{"formula": "gaseous HfCl3(NH3)⁻", "case": "singlet, anion of: amminetrichlorohafnium", "xc": "ωB97X-D3(BJ)", "zero-point energy [eV]": 1.107, "lowest harmonic wavenumber [cm-1]": 51, "highest harmonic wavenumber [cm-1]": 3644}